Calculated properties

With PET-OMat-S (machine-learned potential), we obtain for Cu1 Li1 Se1 (space group F-43m) a mean atomic volume of 16.5 A^3/atom.